Computed values

Q: What does r²SCAN give for LaY2HfN4 (P2/m, No. 10)?
A: The real part of the relative permittivity at 633 nm is 3.4 and the imaginary part of the dielectric function at 633 nm is 0.79.